Computed values

- Hf2Ru6C (Fm-3m): r²SCAN D(EF) with spin-orbit interaction 0.74 per eV per atom, spin-orbit-corrected cohesive energy E_coh 6.62 eV per atom
- ErH3 (P-3c1): r²SCAN heat of formation -0.73 eV per atom
- hexagonal Zn₃Ru₂Ca (P6/mmm): r²SCAN position of the reflectivity dip 410 nm, reflectance at the dip 43 %
- triclinic V₂Cd₂CuO₈ (P-1): r²SCAN electron effective mass at 6° from the a axis 4.2 m_e, me* (14° from [1−1−1]) 29 m_e
- triclinic RuAs₃ (P-1): r²SCAN compression modulus 129 GPa
- cubic MnPbCs₂F₆ (Fm-3m): r2SCAN+U shifted to the HSE06 gap photon energy at which the direct absorption coefficient reaches 10 μm⁻¹ 5.30 eV, linear absorption coefficient (direct transitions, 589 nm) 0.00 per μm, ideal solar cell efficiency for a 0.5 μm thick absorber with direct absorption only 0.0 %
- ZrTiSn (P4/nmm): r²SCAN 5p orbital population per Sn atom (occupied states) 3.2, EF-referenced center of mass of the occupied Sn 5p partial DOS -2.71 eV
- monoclinic TmTb₂K₃Se₆ (C2/m): r2SCAN+rVV10 m*h,a 0.49 m_e, b-axis hole mass mh,b 0.50 m_e, out-of-plane hole effective mass (⊥ ab) 3.0 m_e
- monoclinic PuCuAcO₆ (C2): r2SCAN shifted to the HSE06 gap index of refraction for c-polarized light (589 nm) 2.26, RI at 589 nm (along b) 2.49, refractive index at 589 nm normal to the bc plane 2.53
- orthorhombic ZnPt₉La₂ (Cmmm): r²SCAN Pt–Zn nearest-neighbor distance 2.66 Å, minimum Pt–Pt interatomic distance 2.67 Å, La–Pt nearest-neighbor distance 3.07 Å
- monoclinic Zn₂Ag₈Sc (C2/m): r²SCAN Sc 3d partial density of states at the Fermi level per eV per Sc atom 0.78, Ag 4d partial density of states at the Fermi level per eV per Ag atom 0.035, Zn 3d partial density of states at the Fermi level per eV per Zn atom 0.004
- orthorhombic Zn₄Hf₃Sc (Pmmm): r²SCAN imaginary part of the interband dielectric function at 0.5 eV 12, imaginary part of the interband dielectric function at 0.75 eV 21, imaginary part of the interband dielectric function at 1 eV 28, imaginary part of the interband dielectric function at 1.25 eV 26, imaginary part of the interband dielectric function at 1.5 eV 28, imaginary part of the interband dielectric function at 2 eV 25
- triclinic MoTe₃SeBr (P-1): r2SCAN+rVV10 EFG tensor eigenvalue Vzz for Mo 1.18 ×10²¹ V/m², quadrupole asymmetry parameter for molybdenum 0.77, magnitude of the Mo quadrupole coupling constant 0.626 MHz, highest ν_NQR(Mo) 0.172 MHz, EFG tensor eigenvalue Vzz for Se 11.7 ×10²¹ V/m², quadrupole asymmetry parameter for selenium 0.26
- triclinic C₇H₁₃EuN₂O₁₂ (P-1): r2SCAN+rVV10 effective density of states in the valence band at 300 K 3.6e+20 cm⁻³, splitting between the top valence band and the next same-spin band 0.04 eV, energy distance to the opposite-spin VBM 0.09 eV
- trigonal IrRh₂Sc₃ (P-3m1): r²SCAN calculated SOC-corrected band gap 0.00 eV
- tetragonal In₂MnCsBr₅ (I4/mcm): r2SCAN+U+rVV10 electron effective mass 0.90 m_e
- orthorhombic SiAs₂ (Pbam): HSE06 calculated bandgap energy 1.50 eV
- La2NiGeN (P21/m): r²SCAN 5d orbital population per La atom (occupied states) 1.8, EF-referenced center of mass of the occupied La 5d partial DOS -2.20 eV, 4f orbital population per La atom (occupied states) 0.2, EF-referenced center of mass of the occupied La 4f partial DOS -1.74 eV, 3d orbital population per Ni atom (occupied states) 8.7, EF-referenced center of mass of the occupied Ni 3d partial DOS -1.83 eV
- triclinic C₂₂H₃₂NiO₄P₂S₄ (P-1): r2SCAN+rVV10 elastic tensor component C44 8.7 GPa, elastic tensor component C55 7.8 GPa, elastic tensor component C66 7.7 GPa, elastic tensor component C14 -4.5 GPa, elastic tensor component C15 -0.4 GPa, elastic tensor component C16 -0.3 GPa
- trigonal BiPbCsI₆ (P312): r2SCAN+rVV10 in-plane (ab) electron effective mass 1.8 m_e, effective electron mass in the c direction 0.89 m_e
- BiInSn2Te4 (I-4m2): r2SCAN+rVV10 Bi 6s partial density of states at the Fermi level per eV per Bi atom 0.009, Bi 6p partial density of states at the Fermi level per eV per Bi atom 0.48, In 5s partial density of states at the Fermi level per eV per In atom 0.20, In 5p partial density of states at the Fermi level per eV per In atom 0.074, Sn 5s partial density of states at the Fermi level per eV per Sn atom 0.032, Sn 5p partial density of states at the Fermi level per eV per Sn atom 0.14
- CsCl-type AgLi (Pm-3m): r²SCAN elastic tensor component C11 50.4 GPa, elastic tensor component C12 44.7 GPa, elastic tensor component C44 31.4 GPa
- AgIn4SbSe8 (R3m): r2SCAN+rVV10 heat of formation -0.54 eV per atom
- monoclinic C₁₅H₁₀F₂N₂O₅ (Pc): r2SCAN+rVV10 average QTAIM charge of C 0.37 e, average QTAIM charge of H 0.13 e, average QTAIM charge of O -0.92 e, average QTAIM charge of N -0.48 e, average QTAIM charge of F -0.68 e